Simulation summary

| Compound | System | Method | Remark | E(+4/+3) − E_V, with E_V of amorphous InGaZnO4 [eV] |
|---|---|---|---|---|
| V_O–S complex near the a-SiO2/a-InGaZnO4 interface | 6.4 Å into the a-InGaZnO4 from interface 1 | HSE06 | one site in one model; one charge is only metastable; the glass itself may hold the carrier; includes a wider rearrangement of the stack; an unsure charge correction; this method missed its lab check | 3.27 |